Computed values

compound  system  functional  remark  result
gaseous BBr3(NCMe)  name: (acetonitrile)tribromoboron  G0W0@ωB97X-D3(BJ)//ωB97X-D3(BJ)  -  binding energy of occupied level 1, counted from the highest, with levels of like energy grouped 9.3 eV; binding energy of occupied level 2, counted from the highest, with levels of like energy grouped 9.7 eV; binding energy of occupied level 3, counted from the highest, with levels of like energy grouped 10.3 eV; binding energy of occupied level 4, counted from the highest, with levels of like energy grouped 10.4 eV; binding energy of occupied level 5, counted from the highest, with levels of like energy grouped 12.4 eV; binding energy of occupied level 6, counted from the highest, with levels of like energy grouped 14.5 eV
a-AlOF  ligand transfer F* + B(CH3)3 → CH3* + BF(CH3)2, which hands CH3 to a top Al atom (originally bonded to 4 F and 2 O), 1.39 nm² slab cell  RPBE//r²SCAN+rVV10  not checked against measurements; includes a rearrangement after desorption; one site of one small amorphous model; the starting site has a lower form  E_des of the gaseous product -1.07 eV